Calculations on an antiparallel bilayer of MoSe2 on WSe2 in AbA BaB stacking (sites lettered from the bottom, anions in capitals, strained to a common lattice, in an applied vertical field D/ε0, positive upward, atoms held fixed) with LDA (remark: not checked against measurements) yield an out-of-plane electronic sheet polarizability divided by ε_0 (slope of the potential step as a function of field) of 11.24 Å.
Calculations on a 3-layer stack of InSe in AbbA CaaC AbbA stacking (sites lettered from the bottom, anions in capitals, in an applied vertical field D/ε0, positive upward, atoms held fixed) with LDA (remark: not checked against measurements) yield an out-of-plane electronic sheet polarizability divided by ε_0 (slope of the potential step as a function of field) of 21.90 Å.
Calculations on the AbA-CaC-AbA polytype of 3-layer WS2 (sites lettered from the bottom, anions in capitals, in an applied vertical field D/ε0, positive upward, atoms held fixed) with HSE06 on r2SCAN+rVV10 geometries (remark: not checked against measurements) yield an out-of-plane electronic sheet polarizability divided by ε_0 (slope of the potential step as a function of field) of 15.12 Å.
With LDA, we obtain for a 3-layer stack of BN in Ab Bc Ab stacking (sites lettered from the bottom, anions in capitals, in an applied vertical field D/ε0, positive upward, atoms held fixed) (remark: not checked against measurements) an out-of-plane electronic sheet polarizability divided by ε_0 (slope of the potential step as a function of field) of 6.25 Å.
With HSE06 on r2SCAN+rVV10 geometries, we obtain for the polar AbA BcB configuration of parallel bilayer MoSe2 (sites lettered from the bottom, anions in capitals, in an applied vertical field D/ε0, positive upward, atoms held fixed) (remark: not checked against measurements) an out-of-plane electronic sheet polarizability divided by ε_0 (slope of the potential step as a function of field) of 11.05 Å.